At the r²SCAN level, Cr1 Mo2 V1 (space group F4̄3m) shows an average Bader volume of V of 10.9 Å^3, an average Bader volume of Mo of 16.8 Å^3 and an average Bader volume of Cr of 12.5 Å^3.
At the r²SCAN level, Mg6 Pd1 Sn2 (space group P6̄2m) shows a Pd-site Vzz of 3.53 ×10²¹ V/m², an EFG asymmetry parameter η at the Pd site of 0.00, an absolute value of eQV_zz/h at the palladium nucleus of 56.3 MHz, a highest Pd NQR frequency of 16.9 MHz, a Sn-site Vzz of 21.5 ×10²¹ V/m² and an EFG asymmetry parameter η at the Sn site of 0.00.
According to r²SCAN+U, tetragonal potassium trifluoromanganate (space group I4/mcm) has a formation energy from the elements of -3.0 eV per atom.
According to r²SCAN, Ga2 Hf1 Pd2 (space group Pmmn) has an interband imaginary permittivity ε″ at 0.5 eV of 72, an interband imaginary permittivity ε″ at 0.75 eV of 55, an interband imaginary permittivity ε″ at 1 eV of 40, an interband imaginary permittivity ε″ at 1.25 eV of 27, an interband imaginary permittivity ε″ at 1.5 eV of 20 and an interband imaginary permittivity ε″ at 2 eV of 18.
At the r²SCAN level, Hf5 N1 Si3 (space group P6₃/mcm) (remark: metallic, and in good metals electrons carry most of the heat) shows a bulk-to-shear modulus ratio of 1.43, a longitudinal acoustic velocity of 5.44 km s⁻¹, a S-wave velocity VS of 3.28 km s⁻¹, a mean acoustic wave velocity of 3.62 km s⁻¹, a characteristic Debye temperature Θ of 426 K and an amorphous limit of the lattice thermal conductivity of 1.0 W/mK.
At the r²SCAN+rVV10 level, Bi2 Ca1 La2 (space group P4/mbm) shows a Ca-3d N(EF) per eV per Ca atom of 0.19, a La-5d N(EF) per eV per La atom of 0.42, a La-4f N(EF) per eV per La atom of 0.044, a Bi-6s N(EF) per eV per Bi atom of 0.003 and a Bi-6p N(EF) per eV per Bi atom of 0.045.
According to HSE, K2CuP3S9 (space group P21/c) has a calculated band gap of 3.0 eV.
At the r²SCAN+rVV10 level, Bi3 Y4 (space group I4̄3d) shows a slope of ln(magnetic moment) vs. ln(volume) of 0.62 and an incompressibility K of 63.2 GPa.
At the r²SCAN level, Sr2GaNbO6 (space group Fm-3m) shows an occupation n_2p per O atom of 5.1 and a barycentre of the filled part of the O 2p band referenced to the valence band edge Ev of -2.12 eV.
According to r²SCAN shifted to the HSE06 gap, wurtzite-stannite copper zinc silicon selenide has a refractive index extrapolated to infinite wavelength of 2.69, a high-frequency relative permittivity of 7.26, a n(589 nm) of 2.97, a long-wavelength birefringence of 0.084, a birefringence at 589 nm of 0.198 and a photon energy hν at the 1 per micron onset of direct absorption of 1.90 eV.
According to r²SCAN, Co8 Ir1 S8 (space group Fm3̄m) has a bare intraband plasma frequency ħω_p of 2.00 eV, an energy of the lowest plasmon mode of 4.90 eV, a width Δ(ħω) of the transparency band above the plasmon of 0.00 eV, a solar absorptance αs (opaque) of 46 %, a fraction of daylight transmitted by a 10-nm-thick film of 18 % and a mean imaginary part of the interband dielectric function from 800 to 2500 nm of 30.
According to r²SCAN, Al2 Ca3 (space group C2/c) has a shear modulus of 18.9 GPa, an elastic modulus of 47.8 GPa, a Poisson's ratio (μ) of 0.27, a mass density of 1.99 g/cm3, an incompressibility K of 33.7 GPa and an AU of 1.5. As measured, Al2 Ca3 (amorphous) has a density of 1.96 g/cm³.
At the r²SCAN+U level, Al1 Cr1 O4 (space group Cmmm) shows a g(EF) of 0.19 per eV per atom.
According to r²SCAN, LiCuF2 (space group R-3m) has an electron effective mass of 1.60 m_0.
At the HSE level, Au1 Rb1 Se2 (space group Cmcm) shows a calculated band gap of 1.6 eV.
According to r²SCAN, Ga4 La3 Mg2 (space group C2/m) has a La-5d N(EF) per eV per La atom of 0.79, a La-4f N(EF) per eV per La atom of 0.068, a Ga-4s N(EF) per eV per Ga atom of 0.015 and a Ga-4p N(EF) per eV per Ga atom of 0.39.